Calculations on monoclinic TcRb$_2$Br$_2$I$_4$ (C2/m) with r2SCAN+D3(BJ) yield a volume of 36 Å³/atom.
Calculations on hexagonal ZnZr$_6$Sb$_2$ (10-10) (P-62m) (13.2 Å thick) with LDA yield a calculated band gap of 0.0 eV.
Calculations on a neutral La interstitial in La3TlC (Pm-3m) (35-atom cell, from the pure elements) with r2SCAN+SOC (remark: doubtful: it includes the strain energy of another functional's geometry) yield a formation energy of 1.7 eV.
With HISS, we obtain for the (10-10) surface of SrAu2Cu (R-3m) (10.2 Å film) (remark: doubtful: it includes the strain energy of another functional's geometry) a surface energy of 0.9 J/m2.
Calculations on tetragonal Cu$_3$Ag$_2$ (P4/mmm) with r2SCAN+SOC (remark: doubtful: it includes the strain energy of another functional's geometry) yield a formation energy of 0.1 eV/atom.
Calculations on orthorhombic Zn$_3$Hf$_2$ (001) (Cmcm) (6.3 Å thick) with HISS yield a calculated band gap of 0.0 eV.
Calculations on tetragonal AuRbS$_2$ (P4/mbm) with optB88-vdW (remark: doubtful: it includes the strain energy of another functional's geometry) yield a formation energy of -0.7 eV/atom.
Calculations on orthorhombic Cu$_2$SiTe$_3$ (100) (Imm2) (4.2 Å thick) with r2SCAN yield a surface energy of 0.3 J/m2.
With r2SCAN, we obtain for the (10-11) surface of V2S3 (R-3c) (4.6 Å film) a largest spin moment on one atom of 1.952 μB.
Calculations on Se at the S position (site 2 of 2) in monoclinic SnHgCu$_2$S$_3$Te (Cm) (substituted fraction x = 1/12) with r2SCAN yield a lattice constant a of 8.159 Å, a lattice constant b of 8.153 Å, a lattice constant c of 6.938 Å, a mean distance from the doped site to its 4 nearest neighbours of 2.554 Å and a change in volume per atom of 0.912 %.
With rev-vdW-DF2, we obtain for Cl substituting for Se (site 1 of 5) in Hf3ZrS3Se5 (P1) (1 in 10) (remark: doubtful) a net spin moment of the cell of 0.327 μB and a largest spin moment on one atom of 0.069 μB.
With LDA, we obtain for a sheet of Ag2MoBr6 a work function of 6.0 eV.
With HSE06, we obtain for orthorhombic PdLaMg$_2$ (010) (Cmcm) (10.4 Å thick) a calculated band gap of 0.0 eV.
Calculations on cubic VHf$_3$C$_4$ (Pm-3m) with LDA yield a density of states within about 0.4 eV of the Fermi level of 0.371 states/eV per atom.
Calculations on tetragonal Pd$_7$LaAs$_2$ (100) (I4/mmm) (8.3 Å thick) with HSE06 (remark: doubtful: it includes the strain energy of another functional's geometry) yield a surface energy of 1.0 J/m2.
Calculations on MnIr3Al2 (P-3m1) with PBEsol yield a net magnetic moment of 0.7 μB/atom.